HISS predicts that a boron interstitial defect in diamond cubic Si (net magnetization 1 μB (q = 0), 0 μB (q = -1)) (remark: one charge is never the lowest (negative U); such values missed their lab check) has a relaxation energy (charge 0, from the geometry of charge -1) of 0.29 eV, a Huang Rhys factor (charge 0, from the geometry of charge -1) of 13, an effective phonon energy (charge 0, along the 0/-1 configuration coordinate) of 23 meV, a relaxation energy (charge -1, from the geometry of charge 0) of 0.27 eV, a Huang Rhys factor (charge -1, from the geometry of charge 0) of 12 and an effective phonon energy (charge -1, along the 0/-1 configuration coordinate) of 22 meV.
HSE06 gives an oxygen vacancy in monoclinic HfO2 (O site, CN = 4 (Hf), d_avg = 2.20 Å, M = 1 μB (q = -1), 2 μB (q = -2)) (remark: the spin is unsure; such values missed their lab check) a relaxation energy (charge -1, from the geometry of charge -2) of 0.71 eV, a Huang Rhys factor (charge -1, from the geometry of charge -2) of 19, an effective phonon energy (charge -1, along the -1/-2 configuration coordinate) of 27 meV and an effective phonon energy (charge -2, along the -1/-2 configuration coordinate) of 26 meV.
HSE06 predicts that an oxygen–silicon divacancy in α-quartz O2Si (space group P3221) (spin magnetic moments of 0 and 1 μB in charge states +2 and +1, respectively, metastable in charge state +2) (remark: a lower electronic state was found; it has rearranged away from the named sites; one charge is never the lowest (negative U); an unsure charge correction; from an extrapolated curve; such values missed their lab check) has a relaxation energy (charge +2, from the geometry of charge +1) of 4.18 eV.
HSE06 gives Pd on Si's site in β-Si3N4 (space group P63/m) (net spin 3 μB at charge -1 and 2 μB at charge -2) (remark: the spin is unsure; such values missed their lab check) a relaxation energy (charge -1, from the geometry of charge -2) of 0.71 eV, a Huang Rhys factor (charge -1, from the geometry of charge -2) of 19, an effective phonon energy (charge -1, along the -1/-2 configuration coordinate) of 29 meV, a relaxation energy (charge -2, from the geometry of charge -1) of 0.69 eV, a Huang Rhys factor (charge -2, from the geometry of charge -1) of 18 and an effective phonon energy (charge -2, along the -1/-2 configuration coordinate) of 29 meV.
HSE06 predicts that a vacancy of N in wurtzite GaN (space group P63mc) (net spin 1 μB at charge +2 and 0 μB at charge +1) (remark: one charge is never the lowest (negative U); such values missed their lab check) has a relaxation energy (charge +2, from the geometry of charge +1) of 0.81 eV, a Huang Rhys factor (charge +2, from the geometry of charge +1) of 33, an effective phonon energy (charge +2, along the +2/+1 configuration coordinate) of 21 meV, a relaxation energy (charge +1, from the geometry of charge +2) of 0.93 eV, a Huang Rhys factor (charge +1, from the geometry of charge +2) of 34 and an effective phonon energy (charge +1, along the +2/+1 configuration coordinate) of 24 meV.
HSE06 gives a carbon–silicon divacancy in 4H-CSi (space group P63mc) (Si_h–C_k site pair, total magnetization 1 μ_B (q = +1) and 2 μ_B (q = 0)) (remark: the spin is unsure; may be a broken-symmetry spin state; such values missed their lab check) a relaxation energy (charge +1, from the geometry of charge 0) of 0.27 eV, a Huang Rhys factor (charge +1, from the geometry of charge 0) of 4.1, an effective phonon energy (charge +1, along the +1/0 configuration coordinate) of 53 meV, a relaxation energy (charge 0, from the geometry of charge +1) of 0.27 eV, a Huang Rhys factor (charge 0, from the geometry of charge +1) of 4.1 and an effective phonon energy (charge 0, along the +1/0 configuration coordinate) of 53 meV.